low-density a-InGaZnO₄ model with ρ = 5.53 g·cm⁻³, O atom (of a hydroxyl; neighbours Ga at 1.94 Å (which has 4 O), Zn at 2.00 Å (4 O), In at 2.34 Å (5 O); H at 1.005 Å; 1.0 Å from the defect) at an O vacancy holding two H (charge +2; as one H on metal and a hydroxyl; the missing O was bonded to 2 In and 1 Zn; nearest metals In at 2.1 Å, In at 2.1 Å, Zn at 2.6 Å, Zn at 3.6 Å and Zn at 3.6 Å) | r2SCAN (remark: not checked against measurements; a learned potential made the glass; without the cell's charged background, about 0.2 eV higher per unit of positive charge; with the core hole its sign may differ) | O 1s BE shift (initial state only) vs. mean O BE of the defect-free film: 1.85 eV | initial-state O 1s core-level binding energy shift relative to the same atom in the defect-free structure: 1.94 eV